compound; symmetry; system; experiment; method; remark; result
platinum ditelluride; -; two-dimensional crystal, +1.5% uniaxial strain along a shortest lattice vector; -; PBE+SOC; doubtful; mean electron mass 0.21 m_e
tetragonal perovskite monostrontium ruthenate; I4/mcm, tetragonal; -; SrRuO3 (orthorhombic): saturation moment per atom = 0.28 μB (low temperature); revTPSS; -; net moment 0.4 μB/atom
BiRuCe2O6; P4/mmm, tetragonal; -; -; DFT (PBEsol); doubtful; energy of formation -1.6 eV/atom
Pt2RbCs3Cl12; P-4m2, tetragonal; +2.25% shear strain between [001] and [100]; -; DFT (PBEsol); -; theoretical band gap 1.9 eV